Cu (Fm-3m), foreign Mo atom on the (100) crystal face, stepped (9 -1 1) surface without reconstruction, 11.4 Å terraces, steps parallel to [011], one first-layer Cu at the bottom of the step replaced by Mo every 7.6 Å along the step; DFT-PBEsol (remark: converged only to about 0.04 eV); work function minus that of the bare surface 0.11 eV